Simulation summary

When ScTaPtZn [P4mm] is calculated with LAK, the calculated VBM–CBM gap is 0.00 eV.